DFT results

amorphous InGaZnO4, In atom (with a share of the trapped electrons; neighbours O at 2.08, 2.18, 2.21 and 2.27 Å; nearest metal Zn at 3.02 Å; 1.75 Å from the defect) at an O vacancy (charge 0; the missing O was bonded to 3 In; nearest metals In at 1.7 Å, In at 1.8 Å, In at 2.1 Å, Zn at 3.1 Å and In at 3.2 Å) by LAK ΔSCF on r2SCAN geometries (remark: not checked against measurements; a learned potential made the glass) → In 3d core-level binding energy shift relative to the In average in the defect-free film -0.42 eV